alpha-alumina, platinum interstitial (Pt_i), net spin 1 μB at charge +1 and 0 μB at charge 0 by HSE06 + one-dimensional multiphonon theory (remark: one vibration describes it poorly; other routes probably dominate; such values missed their lab check badly, and real capture can be far faster) -> direct multiphonon capture cross-section at 300 K (electron capture at charge +1) 4.6e-24 cm², direct multiphonon capture cross-section at 150 K (electron capture at charge +1) 6e-24 cm², direct multiphonon capture cross-section at 450 K (electron capture at charge +1) 7.7e-24 cm², direct multiphonon capture coefficient at 300 K (electron capture at charge +1) 8.6e-17 cm³/s, activation energy of the capture cross-section near 300 K (electron capture at charge +1) 0.01 eV